Calculations on orthorhombic BaSc₂ZrO₆ (barium scandium zirconium oxide) [Pmc2₁, #26] with PBEsol yield a crystal density of 5.466 g/cc, a mean nearest-neighbour (NN) spacing of 2.128 Å, a unit-cell parameter a of 8.199 Å, a cell parameter along the b axis of 5.417 Å, a length of lattice vector c of 5.670 Å and an average bond length from Zr to its 8 closest atoms of 2.267 Å. With PBE, we obtain for AlGa5As6 [P31m] a crystal density of 4.827 g/cc, a mean nearest-neighbour (NN) spacing of 2.482 Å, a unit-cell parameter a of 7.011 Å, a length of lattice vector c of 6.668 Å, an average bond length from Ga to its 4 closest atoms of 2.487 Å and an average bond length from Al to its 4 closest atoms of 2.480 Å. With PBE, we obtain for Mg2LiNi3In2 [P-4m2] a crystal density of 6.227 g/cc, a mean nearest-neighbour (NN) spacing of 2.696 Å, a unit-cell parameter a of 4.427 Å, a length of lattice vector c of 6.276 Å, an average bond length from Ni to its 8 closest atoms of 2.705 Å and an average bond length from Li to its 8 closest atoms of 2.739 Å. With LDA, we obtain for monoclinic In₃Al₃Ga₂As₈ (indium aluminum gallium arsenide) [Pm, #6] a crystal density of 5.026 g/cc, a mean nearest-neighbour (NN) spacing of 2.470 Å, a unit-cell parameter a of 9.992 Å, a cell parameter along the b axis of 4.085 Å, a length of lattice vector c of 9.998 Å and a lattice angle β of the conventional cell of 109.5 °. With PBE, we obtain for triclinic ordered Al₁.₂₅In₀.₇₅O₃ [P1, #1] a crystal density of 5.664 g/cc, a mean nearest-neighbour (NN) spacing of 1.935 Å, a unit-cell parameter a of 5.066 Å, a cell parameter along the b axis of 5.219 Å, a length of lattice vector c of 7.448 Å and an average bond length from In to its 6 closest atoms of 2.238 Å. Calculations on orthorhombic Cu3 S2 Se2 V1 [Cmm2, #35] with PBE yield a crystal density of 4.532 g/cc, a mean nearest-neighbour (NN) spacing of 2.284 Å, a unit-cell parameter a of 7.686 Å, a cell parameter along the b axis of 7.982 Å, a length of lattice vector c of 5.538 Å and an average bond length from S to its 4 closest atoms of 2.278 Å. Calculations on Al3Cu [Pm-3m] with PBEsol yield a crystal density of 4.044 g/cc, a mean nearest-neighbour (NN) spacing of 2.758 Å, a unit-cell parameter a of 3.900 Å, an average bond length from Cu to its 12 closest atoms of 2.758 Å and an average bond length from Al to its 12 closest atoms of 2.758 Å. With PBE, we obtain for tetragonal C1 Hf4 N2 [I4̄m2, #119] a crystal density of 13.11 g/cc, a mean nearest-neighbour (NN) spacing of 2.242 Å, an average bond length from N to its 6 closest atoms of 2.269 Å and an average bond length from C to its 6 closest atoms of 2.286 Å.